DFT results

Calculations on the (110) surface of zinc-blende AlAs in F-43m (10.1 Å film) with PBEsol (remark: doubtful: it includes the strain energy of another functional's geometry) yield a surface energy σ of 0.80 J/m². Calculations on a (001) film of ZnSnO3 (zinc metastannate) (~12 Å thick, outermost O replaced by S) with PBEsol yield a computed electronic band gap of 0.26 eV. With rVV10, we obtain for a neutral tellurium-site vacancy in ordered GeS0.25Se0.5Te0.25 in No. 6 (32-atom supercell, referenced to the pure elements) a ΔE_f of 1.57 eV. With PBEsol, we obtain for the (010) surface of Pt2GeSi in P21/m (3.6 Å film) an electron work function of 4.89 eV.